clean Pt(111) surface versus an a-SiO2 surface with 4.1 OH groups per nm², initial uptake of bis(ethylbenzene)molybdenum with no inhibitor, 10 Pa precursor partial pressure; transition-state theory on rev-vdW-DF2//r2SCAN+rVV10 (no better than guessing on published processes) (remark: this method missed its lab check on sticking probabilities; first steps on ideal surfaces, not a film's selectivity; one patch of a glass that a learned potential made; the limits are for a further step that takes 1 s or no time; the slab has a lower form; this approach missed its lab check on selectivity; uptake on Pt(111) may be too high; uptake on SiO2 is rough); lower limit of the common logarithm of the Pt(111)-to-SiO2 uptake-rate ratio at 150 °C 6.5; lower limit of the common logarithm of the Pt(111)-to-SiO2 uptake-rate ratio at 250 °C 6.4; lower limit of the common logarithm of the Pt(111)-to-SiO2 uptake-rate ratio at 350 °C 6.3; upper limit of log10(R_Pt(111)/R_SiO2) for uptake at 150 °C 8.9; upper limit of log10(R_Pt(111)/R_SiO2) for uptake at 250 °C 10.9; upper limit of log10(R_Pt(111)/R_SiO2) for uptake at 350 °C 12.3